First-principles data

| Crystal | Method | Remark | Result |
|---|---|---|---|
| Nb2O5(100)/MgTi2O5(001) interface | r2SCAN+rVV10 with HSE06 band edges | - | valence band offset ΔEv (positive if lower in MgTi2O5) -0.24 eV; conduction band offset ΔEc (positive if lower in MgTi2O5) -0.58 eV |
| film of MgGeP2(110) on Ba3P14(010) | r2SCAN+rVV10 | - | work of separation 0.58 J/m2; minimum atom–atom distance between film and substrate 2.17 Å; interfacial dipole energy 0.55 eV |
| Au(110)/BAs(110) | r2SCAN+rVV10 with HSE06 band edges | this method failed a lab check: a barrier's change between two metals on one substrate | n-type barrier height 1.37 eV; p-type barrier height 0.38 eV |
| AlAs0.125Sb0.875/Zn0.5625Mg0.4375Te on Zn0.5625Mg0.4375Te(110) | HSE06 + SOC | - | valence band offset ΔEv (positive if lower in Zn0.5625Mg0.4375Te) 0.847 eV; calculated Eg(AlAs0.125Sb0.875) 1.351 eV; calculated Eg(Zn0.5625Mg0.4375Te) 2.340 eV |
| amorphous HfO2–W3Zr interface | DFT-r2SCAN | a learned potential made the glass | vacuum work function of the separated metal slab 3.635 eV; unrelaxed work of adhesion 3.175 J/m2 |
| rhombohedral InSe(0001)/CaMg2N2(0001) interface | r2SCAN+rVV10 with HSE06 band edges | - | valence band offset ΔEv (positive if lower in CaMg2N2) -0.97 eV; conduction band offset ΔEc (positive if lower in CaMg2N2) -3.15 eV |
| MgGeAs2(110)/AlAs(110) interface | DFT-HSE06 | not checked against measurements | valence band offset ΔEv (positive if lower in AlAs) 0.22 eV; conduction band offset ΔEc (positive if lower in AlAs) -0.23 eV |
| amorphous SiO2–IrTa interface | r2SCAN with HSE06 band edges | a learned potential made the glass; doubtful | p-type barrier height 5.001 eV |
| film of cubic La(111) on RuGa2(010) | r2SCAN+rVV10 | this method failed a lab check: work of separation | work of separation 3.05 J/m2 |
| CdSe–In0.0625Al0.9375As0.125Sb0.875 heterointerface on a (110) Zn0.75Mg0.25Te substrate | HSE06 + SOC | this method failed a lab check: barrier for electrons | conduction band offset ΔEc (positive if lower in CdSe) 1.300 eV |
| 1L-GeS in contact with Re(10-10) | r2SCAN+rVV10 | the sheet didn't stay whole | rigid work of separation 3.401 J/m2; interfacial spacing 1.662 Å; contact work function 4.881 eV; sheet-induced vacuum level shift -0.806 eV |
| Fd-3m C(111) on P63mc ZnO(0001)A | r2SCAN+rVV10 | - | minimum atom–atom distance between film and substrate 1.35 Å |
| 6H-SiC(000-1)–LaRh2 interface | r2SCAN with HSE06 band edges | this method failed its lab check | n-type barrier height 1.00 eV; p-type barrier height 1.91 eV |
| amorphous HfSiO4–Ir interface | DFT-r2SCAN | a learned potential made the glass; this method failed a lab check: effective work function on HfO₂ | gate electrode EWF 5.174 eV |
| Ga(010) on MgF2(110) (rutile structure) | r2SCAN+rVV10 | this method failed a lab check: a work of adhesion's change between two substrates | work of separation 0.40 J/m2; work of adhesion (capped at twice the metal surface energy) 0.40 J/m2; equilibrium wetting angle θeq 134 deg |
| LaSb(100)/AlInP2(001) [zincblende (100)] | r2SCAN+rVV10 with HSE06 band edges | this method failed a lab check: a barrier's change between two metals on one substrate | n-type barrier height 1.38 eV; p-type barrier height 0.81 eV |